First-principles data

We ran rev-vdW-DF2 on SiI₃OC(CH₃)(CHC(CH₃)(O)) on CoSi₂(110), mixed Co/Si termination (remark: a lower, chelated state may have been missed) and found that its change in zero-point energy upon adsorption is -0.01 eV, its q_Bader(ads) is -1.35 e, its work-function difference between the surface with and without the adsorbate, one adsorbate per 1.62 nm² is -0.88 eV and its highest-frequency harmonic mode of the adsorbate is 3034 cm-1. We ran rev-vdW-DF2 on AlCl on Al-terminated Al₃Ti(110) and found that its change in zero-point energy upon adsorption is 0.04 eV, its q_Bader(ads) is -0.25 e, its work-function difference between the surface with and without the adsorbate, one adsorbate per 1.4 nm² is 0.26 eV and its highest-frequency harmonic mode of the adsorbate is 529 cm-1. When cyclo[CH2CH2CH2CH2CH2] adsorbed on Cu(111) is calculated with rev-vdW-DF2, the change in zero-point energy upon adsorption is -0.03 eV, the q_Bader(ads) is -0.04 e, the work-function difference between the surface with and without the adsorbate, one adsorbate per 0.9 nm² is -0.44 eV and the highest-frequency harmonic mode of the adsorbate is 2992 cm-1. We ran rev-vdW-DF2 on SiI₄* on tetragonal MoSi₂(110) (Mo/Si termination) and found that its change in zero-point energy upon adsorption is 0 eV, its q_Bader(ads) is -0.63 e, its work-function difference between the surface with and without the adsorbate, one adsorbate per 1.25 nm² is 0.59 eV and its highest-frequency harmonic mode of the adsorbate is 312 cm-1. We ran rev-vdW-DF2 on HCN adsorbed on N-terminated ε-TaN(10-11) and found that its change in zero-point energy upon adsorption is 0.07 eV, its q_Bader(ads) is -1.60 e, its work-function difference between the surface with and without the adsorbate, one adsorbate per 1.12 nm² is 0.05 eV and its highest-frequency harmonic mode of the adsorbate is 2900 cm-1. When NO on Mo(111) is calculated with rev-vdW-DF2, the change in zero-point energy upon adsorption is 0.04 eV, the q_Bader(ads) is -1.40 e, the work-function difference between the surface with and without the adsorbate, one adsorbate per 1.2 nm² is 0.19 eV and the highest-frequency harmonic mode of the adsorbate is 798 cm-1. We ran rev-vdW-DF2 on atomic F adsorbed on Mo/N-terminated β-Mo2N(001) and found that its change in zero-point energy upon adsorption is 0.05 eV, its q_Bader(ads) is -0.67 e, its work-function difference between the surface with and without the adsorbate, one adsorbate per 1.08 nm² is 0.34 eV and its highest-frequency harmonic mode of the adsorbate is 518 cm-1. We ran rev-vdW-DF2 on cyclo[CH₂CH₂CH₂CH₂CH₂CH₂]* on Si-terminated tetragonal WSi₂(112) and found that its change in zero-point energy upon adsorption is 0 eV, its q_Bader(ads) is -0.06 e, its work-function difference between the surface with and without the adsorbate, one adsorbate per 1.24 nm² is -0.10 eV and its highest-frequency harmonic mode of the adsorbate is 2957 cm-1. We ran rev-vdW-DF2 on SiCl₄ on Si-terminated TaSi₂(101̄2) and found that its change in zero-point energy upon adsorption is 0.02 eV, its q_Bader(ads) is -0.05 e, its work-function difference between the surface with and without the adsorbate, one adsorbate per 1.53 nm² is -0.09 eV and its highest-frequency harmonic mode of the adsorbate is 594 cm-1. When SiH₃I(ads) on NiSi(111) with Ni/Si termination is calculated with rev-vdW-DF2, the change in zero-point energy upon adsorption is 0.02 eV, the q_Bader(ads) is 0.10 e, the work-function difference between the surface with and without the adsorbate, one adsorbate per 1.16 nm² is -0.66 eV and the highest-frequency harmonic mode of the adsorbate is 2207 cm-1. When CH₃OH on Al-terminated θ-CuAl₂(001) is calculated with rev-vdW-DF2, the change in zero-point energy upon adsorption is 0.04 eV, the q_Bader(ads) is -0.18 e, the work-function difference between the surface with and without the adsorbate, one adsorbate per 1.46 nm² is -0.45 eV and the highest-frequency harmonic mode of the adsorbate is 3093 cm-1. We ran rev-vdW-DF2 on the AlH₂(acac) fragment on mixed-terminated (Al/Sc) Al₃Sc(111) (acac: acetylacetonate) and found that its change in zero-point energy upon adsorption is -0.03 eV, its q_Bader(ads) is -1.69 e, its work-function difference between the surface with and without the adsorbate, one adsorbate per 1.16 nm² is -0.56 eV and its highest-frequency harmonic mode of the adsorbate is 3070 cm-1. When tmeda adsorbed on Co(0001) (tmeda: tetramethylethylenediamine) is calculated with rev-vdW-DF2, the change in zero-point energy upon adsorption is 0.04 eV, the q_Bader(ads) is 0.01 e, the work-function difference between the surface with and without the adsorbate, one adsorbate per 0.85 nm² is -1.96 eV and the highest-frequency harmonic mode of the adsorbate is 3020 cm-1. When Al(CH₃)Br₂ on Al-terminated Al₃Ta(110) is calculated with rev-vdW-DF2, the change in zero-point energy upon adsorption is 0 eV, the q_Bader(ads) is -0.86 e, the work-function difference between the surface with and without the adsorbate, one adsorbate per 1.4 nm² is 0.35 eV and the highest-frequency harmonic mode of the adsorbate is 3003 cm-1. When SiHF3 adsorbed on Si-terminated C49-TiSi2(021) (axes a < c < b) is calculated with rev-vdW-DF2, the change in zero-point energy upon adsorption is 0.02 eV, the q_Bader(ads) is -0.04 e, the work-function difference between the surface with and without the adsorbate, one adsorbate per 1.36 nm² is 0.12 eV and the highest-frequency harmonic mode of the adsorbate is 2292 cm-1. We ran rev-vdW-DF2 on WCl₃ on W(110) (remark: some starts fell apart, so it may be short-lived) and found that its change in zero-point energy upon adsorption is 0.04 eV, its q_Bader(ads) is -0.77 e, its work-function difference between the surface with and without the adsorbate, one adsorbate per 1.14 nm² is 0.50 eV and its highest-frequency harmonic mode of the adsorbate is 328 cm-1. When MoO₂I₂ on Si-terminated Mo₅Si₃(110) is calculated with rev-vdW-DF2, the change in zero-point energy upon adsorption is 0.01 eV, the q_Bader(ads) is -2.08 e, the work-function difference between the surface with and without the adsorbate, one adsorbate per 1.01 nm² is 0.57 eV and the highest-frequency harmonic mode of the adsorbate is 681 cm-1. We ran rev-vdW-DF2 on AlCpCl2 adsorbed on Al-terminated RuAl(100) and found that its change in zero-point energy upon adsorption is -0.02 eV, its q_Bader(ads) is -0.45 e, its work-function difference between the surface with and without the adsorbate, one adsorbate per 1.07 nm² is 0.40 eV and its highest-frequency harmonic mode of the adsorbate is 3122 cm-1. We ran rev-vdW-DF2 on Al(CH₃)₂F on Rh(211) (remark: some starts fell apart, so it may be short-lived) and found that its change in zero-point energy upon adsorption is 0.01 eV, its q_Bader(ads) is 0.73 e, its work-function difference between the surface with and without the adsorbate, one adsorbate per 1.07 nm² is -0.06 eV and its highest-frequency harmonic mode of the adsorbate is 3005 cm-1. We ran rev-vdW-DF2 on [CH3][N]1[SiH]2[N]([CH3])[C]12[CH3] adsorbed on Ir(111) (remark: a pose with a barely broken bond is lower; some starts fell apart, so it may be short-lived) and found that its change in zero-point energy upon adsorption is 0.03 eV, its q_Bader(ads) is 0.63 e, its work-function difference between the surface with and without the adsorbate, one adsorbate per 1.03 nm² is -1.29 eV and its highest-frequency harmonic mode of the adsorbate is 3026 cm-1. We ran rev-vdW-DF2 on cyclo-CH(CH₂CH₃)CH₂CH₂CH₂CH₂_ads at the Ru(0001) surface and found that its change in zero-point energy upon adsorption is -0.1 eV, its q_Bader(ads) is 0.00 e, its work-function difference between the surface with and without the adsorbate, one adsorbate per 1.02 nm² is -0.93 eV and its highest-frequency harmonic mode of the adsorbate is 3017 cm-1. We ran rev-vdW-DF2 on C₆H₆ adsorbed on CsCl-type RuSi(110) with Ru/Si termination and found that its change in zero-point energy upon adsorption is 0.01 eV, its q_Bader(ads) is -0.16 e, its work-function difference between the surface with and without the adsorbate, one adsorbate per 0.97 nm² is -0.83 eV and its highest-frequency harmonic mode of the adsorbate is 3099 cm-1. When CH3CHNCH3 adsorbed on Si-terminated IrSi(011) (axes b < a < c) is calculated with rev-vdW-DF2, the change in zero-point energy upon adsorption is 0.06 eV, the q_Bader(ads) is -0.10 e, the work-function difference between the surface with and without the adsorbate, one adsorbate per 1.57 nm² is -0.97 eV and the highest-frequency harmonic mode of the adsorbate is 3041 cm-1. We ran rev-vdW-DF2 on CH₃F on Pt(111) and found that its change in zero-point energy upon adsorption is 0.02 eV, its q_Bader(ads) is -0.01 e, its work-function difference between the surface with and without the adsorbate, one adsorbate per 1.29 nm² is -0.34 eV and its highest-frequency harmonic mode of the adsorbate is 3035 cm-1. When C2H6 adsorbed on Si-terminated PtSi(011) (axes b < a < c) is calculated with rev-vdW-DF2, the change in zero-point energy upon adsorption is 0.01 eV, the q_Bader(ads) is -0.04 e, the work-function difference between the surface with and without the adsorbate, one adsorbate per 1.58 nm² is -0.05 eV and the highest-frequency harmonic mode of the adsorbate is 3004 cm-1. We ran rev-vdW-DF2 on Rh(acac)(CO)2 adsorbed on Si-terminated MnP-type RhSi(011) (axes b < a < c) (acac: acetylacetonate) and found that its change in zero-point energy upon adsorption is -0.05 eV, its q_Bader(ads) is -1.26 e, its work-function difference between the surface with and without the adsorbate, one adsorbate per 1.58 nm² is -0.19 eV and its highest-frequency harmonic mode of the adsorbate is 3094 cm-1. We ran rev-vdW-DF2 on Al(CH3CH(CH2)CH3)2(CH2CHCH2) adsorbed on Al/Ir-terminated IrAl(110) (remark: a pose with a barely broken bond is lower; some starts fell apart, so it may be short-lived) and found that its change in zero-point energy upon adsorption is -0.11 eV, its q_Bader(ads) is -0.12 e, its work-function difference between the surface with and without the adsorbate, one adsorbate per 1.79 nm² is -0.57 eV and its highest-frequency harmonic mode of the adsorbate is 3045 cm-1. When NO(ads) on the mixed Sc–Si termination of ScSi(010) (unit cell edges c < a < b) is calculated with rev-vdW-DF2, the change in zero-point energy upon adsorption is 0.01 eV, the q_Bader(ads) is -2.16 e, the work-function difference between the surface with and without the adsorbate, one adsorbate per 1.16 nm² is 0.28 eV and the highest-frequency harmonic mode of the adsorbate is 573 cm-1. When (CH₃)₃CNH₂ on Ni(111) is calculated with rev-vdW-DF2, the change in zero-point energy upon adsorption is 0.04 eV, the q_Bader(ads) is 0.11 e, the work-function difference between the surface with and without the adsorbate, one adsorbate per 0.85 nm² is -1.43 eV and the highest-frequency harmonic mode of the adsorbate is 3330 cm-1. We ran rev-vdW-DF2 on SiH3CH3 adsorbed on Si-terminated TiSi(210) (axes b < c < a) and found that its change in zero-point energy upon adsorption is 0.02 eV, its q_Bader(ads) is -0.47 e, its work-function difference between the surface with and without the adsorbate, one adsorbate per 0.97 nm² is -0.06 eV and its highest-frequency harmonic mode of the adsorbate is 3014 cm-1. When SiBr2Cl2 adsorbed on Si-terminated HfSi(210) (axes b < c < a) is calculated with rev-vdW-DF2, the change in zero-point energy upon adsorption is 0.01 eV, the q_Bader(ads) is -0.17 e, the work-function difference between the surface with and without the adsorbate, one adsorbate per 1.07 nm² is -0.33 eV and the highest-frequency harmonic mode of the adsorbate is 573 cm-1. When CH3N(CH3)CH2C(CH3)O adsorbed on Al/Ni-terminated NiAl(110) is calculated with rev-vdW-DF2, the change in zero-point energy upon adsorption is 0.05 eV, the q_Bader(ads) is -1.29 e, the work-function difference between the surface with and without the adsorbate, one adsorbate per 0.94 nm² is -1.26 eV and the highest-frequency harmonic mode of the adsorbate is 3039 cm-1.